Calculated properties

Q: What does RPA@r²SCAN give for Ru2BC3 (Fmm2) (remark: doubtful: it includes the strain energy of another functional's geometry)?
A: The ΔE_mix vs. Pmmn RuB2 and Pmmn RuC2 is 45.75 meV/atom.

Task: estimate the DFT-r2SCAN result for Ru2B3C (Fmm2) (remark: doubtful: the cell and its end members may not have kept one structure).
Answer: ΔE_mix vs. Pmmn RuB2 and Pmmn RuC2 153.0 meV/atom